α-WO₃ [P4/ncc], substitutional molybdenum impurity at the tungsten site, 1 in 8 by DFT (r2SCAN) (remark: doubtful: it includes the strain energy of another functional's geometry) => ΔE_sub 0.44 eV
C15 ZrZn₂, substitutional titanium impurity at the zirconium site, 1 in 8 by DFT (PBE) => ΔE_sub 0.33 eV
CaZn₂Sb₂ [P3̄m1], substitutional sulfur impurity at the antimony site, 1 in 12 by MACE-MPA-0 (machine-learned potential) => ΔE_sub -1.11 eV
Cd2Zn4S5Se [P3m1], Cu substituting for Cd (next to 1 S and 3 Se), 1 in 6 by DFT (LDA) (remark: doubtful: it includes the strain energy of another functional's geometry) => ΔE_sub 0.51 eV
WSSe [P3m1], substitutional phosphorus impurity at the selenium site (site 2 of 4), 1 in 12 by PBE+D3(BJ) => ΔE_sub 1.24 eV
TiNiSi₂ [Pmmm], substitutional vanadium impurity at the titanium site, 1 in 8 by DFT (r2SCAN) (remark: doubtful: it includes the strain energy of another functional's geometry) => ΔE_sub 0.65 eV
Hg₂Zn₃S₂Se₃ [Cm], substitutional aluminum impurity at the mercury site (next to 3 S and 1 Se), 1 in 6 by DFT (PBEsol) => ΔE_sub -1.18 eV
IrPdGe [P4/nmm], substitutional gallium impurity at the germanium site, 1 in 8 by DFT (r2SCAN) => ΔE_sub 0.19 eV
ReO3-type MoO₃ [Pm3̄m], substitutional niobium impurity at the molybdenum site, 1 in 8 by DFT (PBEsol) => ΔE_sub -0.94 eV
YSc5N6 [P2/m], Ga substituting for Sc (site 1 of 3), 1 in 10 by DFT (LDA) (remark: doubtful: it includes the strain energy of another functional's geometry) => ΔE_sub 4.63 eV
Al₂NP [C222], substitutional selenium impurity at the phosphorus site, under +0.8% of biaxial strain in the (110) plane (on the ordered crystal's own axes), 1 in 8 by SevenNet-0 (machine-learned potential) => ΔE_sub -0.60 eV
CsCl-type IrGa, substitutional aluminum impurity at the gallium site, 1 in 16 by DFT (PBEsol) => ΔE_sub -0.97 eV
PtHgSn [F4̄3m], substitutional gallium impurity at the platinum site, 1 in 8 by DFT (PBE) (remark: doubtful: it includes the strain energy of another functional's geometry) => ΔE_sub 0.56 eV
Sn3SSe5, Bi substituting for Se (site 4 of 5) in a sheet, 1 in 15 by DFT (PBEsol) => ΔE_sub 1.71 eV
GeBi₂Sb₂Te₇ [P3m1], substitutional tin impurity at the antimony site (site 1 of 2), 1 in 6 by rVV10 => ΔE_sub -0.10 eV
MoN [P6₃/mmc], substitutional tungsten impurity at the molybdenum site (site 2 of 2), 1 in 16 by PET-OMAD-S (machine-learned potential) => ΔE_sub 0.58 eV
rock-salt InTe, substitutional selenium impurity at the tellurium site, 1 in 16 by RPBE (remark: doubtful: it includes the strain energy of another functional's geometry) => ΔE_sub -0.17 eV
rutile ZnF₂ [P4₂/mnm], substitutional gold impurity at the zinc site, 1 in 8 by DFT (r2SCAN) => ΔE_sub 5.57 eV
Y₂BNBr₂, substitutional carbon impurity at the nitrogen site in a sheet, 1 in 4 by PW91 (remark: doubtful: it includes the strain energy of another functional's geometry) => ΔE_sub 1.59 eV
γ-Ni₂SiO₄, substitutional bismuth impurity at the nickel site, 1 in 8 by DFT (PBE) => ΔE_sub 1.50 eV
δ′-NbN [P6₃/mmc], substitutional tantalum impurity at the niobium site, 1 in 18 by DFT (PBE) => ΔE_sub 0.16 eV
A15 Mo3Ga [Pm-3n], Zn substituting for Ga, 1 in 8 by DFT (PBEsol) => ΔE_sub 0.74 eV
Pd, gallium at a substitutional site, 1 in 27 by SevenNet-l3i5 (machine-learned potential) => ΔE_sub -2.07 eV
ordered Sb₂Se₀.₅Te₂.₅ [P2/m], substitutional phosphorus impurity at the selenium site, 1 in 4 by MACE-MPA-0+D3(BJ) (machine-learned potential) => ΔE_sub 1.31 eV